{"compound": "rhombohedral In3AlAs3Bi", "space_group": "#160", "method": "rVV10", "remark": "doubtful: it includes the strain energy of another functional's geometry", "E_f [eV atom⁻¹]": -0.11}
{"compound": "orthorhombic ScPdCu", "space_group": "#63", "method": "r²SCAN+rVV10", "E_f [eV atom⁻¹]": -0.59}